| Compound | Case | Theory | Remark | Result |
|---|---|---|---|---|
| Si2Cl6 adsorbed on 4H-SiC(0001), with one OH on each top Si atom | coverage 1.02 per nm², intact | RPBE-D3//r²SCAN+rVV10 | not checked against measurements; an idealized termination | adsorption energy E_ads (negative = exothermic) -0.45 eV |
| COS adsorbed at the fluorinated (-111) face of monoclinic HfO2, 18.3 F per square nanometre | coverage 0.76 per nm², intact | rev-vdW-DF2//r²SCAN+rVV10 | not checked against measurements; the surface is metastable, as it has a lower form; a bond of the surface opens | adsorption energy E_ads (negative = exothermic) -0.29 eV |
| CH3C(NH)NH2 adsorbate on the Al/Co-terminated CoAl(110) facet | - | r²SCAN+rVV10//rev-vdW-DF2 | the same calculation in rev-vdW-DF2 missed its lab check; the slab's lower magnetic state isn't used | E_ads (negative if bound) -2.14 eV; formation energy referenced to gas-phase CH4, NH3 and H2 1.04 eV |
| chd adsorbed on Si-terminated hexagonal MoSi2(10-11) | chd: 1,3-cyclohexadiene | RPBE//rev-vdW-DF2 | the same calculation in rev-vdW-DF2 missed its lab check | E_ads (negative if bound) -0.42 eV; formation energy referenced to gas-phase CH4 and H2 6.84 eV |
| octafluorocyclobutane adsorbed on bare Rh(111) | coverage 1.01 per nm², intact | vdW-DF2 | the same calculation in r2SCAN+rVV10 missed its lab check | adsorption energy E_ads (negative = exothermic) -0.33 eV |
| C2H5SH* on clean TiN(100) | coverage 0.86 per nm², intact | r²SCAN+rVV10 | this method missed its lab check | adsorption energy E_ads (negative = exothermic) -0.85 eV |
| RuO3 on N-precovered Ru(0001) (5.9 N/nm²) | 1.02 nm² cell | r²SCAN+rVV10//rev-vdW-DF2 | the same calculation in rev-vdW-DF2 missed its lab check on clean surfaces | E_ads (negative if bound) -4.06 eV; ΔΔE_ads vs. clean surface (positive = weaker binding) 1.54 eV |
| H2 adsorbate on NH2/NH-terminated β-Si3N4(0001) (6.0 NH2 nm⁻², 6.0 NH nm⁻²) | coverage 0.67 per nm², intact | HSE06-D3//r²SCAN+rVV10 | not checked against measurements | adsorption energy E_ads (negative = exothermic) -0.08 eV |
| ZrCp(NMe2)3 adsorbed on bare rutile TiO2(110) | coverage 0.87 per nm², intact | HSE06-D3//r²SCAN+rVV10 | not checked against measurements; depends on the slab's thickness; at best metastable, as a reacted form is lower in r2SCAN+rVV10 | adsorption energy E_ads (negative = exothermic) -1.74 eV |
| SiMe3(NMe2) adsorbed on amorphous Al2O3 with 7.2 F per nm² | coverage 0.90 per nm², intact | rev-vdW-DF2//r²SCAN+rVV10 | not checked against measurements; one small patch, and a learned potential made the glass; the surface is metastable, as it has a lower form; a bond of the surface opens | adsorption energy E_ads (negative = exothermic) -1.76 eV |
| AlCl3 adsorbed on bare CoSi2(111), ending in a Si-Co-Si trilayer | coverage 0.91 per nm², intact | r²SCAN+rVV10 | not checked against measurements; counts from the monomer, though the vapour can be largely dimers | adsorption energy E_ads (negative = exothermic) -1.81 eV |
| Al(dmap)(CH3)2 adsorbed on Al-terminated θ-CuAl2(001) precovered with 10.9 O per nm² | 1.83 nm² cell, dmap: 1-dimethylamino-2-propoxide | RPBE//rev-vdW-DF2 | the same calculation in rev-vdW-DF2 missed its lab check on clean surfaces; the surface itself rearranges; the layer rearranges into a lower form than its reference | E_ads (negative if bound) -1.53 eV; ΔΔE_ads vs. clean surface (positive = weaker binding) -1.34 eV |
| Si2H6 adsorbed on Si-terminated Mo3Si(110) | - | rev-vdW-DF2 | this method missed its lab check; an adsorbate has partly split | E_ads (negative if bound) -1.72 eV; formation energy referenced to gas-phase SiH4 and H2 -1.61 eV |
| 2,2,6,6-tetramethyl-3,5-heptanedione (enol) adsorbed on Si0.5Ge0.5(100)-(2×1), with one H on each dimer atom | coverage 0.41 per nm², intact | rev-vdW-DF2//r²SCAN+rVV10 | not checked against measurements; one random arrangement of the alloy; at best metastable, as a reacted form is lower in r2SCAN+rVV10 | adsorption energy E_ads (negative = exothermic) -0.49 eV |
| HI adsorbed on Cl-terminated Si(100)-(2×1) with one Cl per dimer atom | coverage 0.85 per nm², intact | r²SCAN+rVV10 | not checked against measurements | adsorption energy E_ads (negative = exothermic) -0.18 eV |
| SiMe3(NMe2) adsorbed on bare InP(110) | coverage 0.68 per nm², intact | ωB97M-V//r²SCAN+rVV10 | the same calculation in r2SCAN+rVV10 missed its lab check | adsorption energy E_ads (negative = exothermic) -1.30 eV |
| SiCl4 adsorption on OH- and H-covered Ge(100)-2×1, one OH and one H per dimer, all OH on the same side of the row | coverage 0.78 per nm², intact | ωB97M-V//r²SCAN+rVV10 | not checked against measurements; at best metastable, as a reacted form is lower in r2SCAN+rVV10 | adsorption energy E_ads (negative = exothermic) -0.59 eV |
| cyclo[C(CH2CH3)(SiCl3)CHCHCHCH] adsorbed on the Ni-terminated (100) surface of δ-Ni2Si (lattice axes b < a < c) | - | rev-vdW-DF2 | this method missed its lab check | E_ads (negative if bound) -2.03 eV; E_form using CH4, SiH4, HCl and H2 gases as references 2.62 eV |
| OH adsorbed on hydroxylated bixbyite In2O3(111), with 3.4 bridging OH per nm² | coverage 0.56 per nm², intact | ωB97M-V//r²SCAN+rVV10 | not checked against measurements; a bond of the surface opens | adsorption energy E_ads (negative = exothermic) -0.91 eV |
| CF4 adsorbed on α-quartz SiO2(0001) with 9.7 geminal silanols per nm² | coverage 0.70 per nm², intact | RPBE-D3//r²SCAN+rVV10 | the same calculation in r2SCAN+rVV10 missed its lab check | adsorption energy E_ads (negative = exothermic) -0.11 eV |
| CH2NH adsorbed on Co/Si-terminated CoSi(100) | - | RPBE//rev-vdW-DF2 | the same calculation in rev-vdW-DF2 missed its lab check | E_ads (negative if bound) -1.23 eV; formation energy referenced to gas-phase CH4, NH3 and H2 1.23 eV |
| ZrCl4 adsorbed on bare cubic TaN(100), distorted | coverage 0.65 per nm², intact | r²SCAN+rVV10 | this method missed its lab check; the thin slab distorts; the surface is metastable, as it has a lower form | adsorption energy E_ads (negative = exothermic) -4.63 eV |
| SbMe3 adsorbed on bare Cu(111) | coverage 1.14 per nm², intact | rev-vdW-DF2 | the same calculation in r2SCAN+rVV10 missed its lab check | adsorption energy E_ads (negative = exothermic) -1.21 eV |
| atomic Cl on NH2/NH3-covered AlN(0001) (NH2 on 75% and NH3 on 25% of top Al atoms) | coverage 1.00 per nm² | ωB97M-V//r²SCAN+rVV10 | not checked against measurements; the slab has an unscreened polarization field | adsorption energy E_ads (negative = exothermic) -0.97 eV; adsorption energy per half Cl2 molecule consumed, free Cl2 as reference 0.28 eV |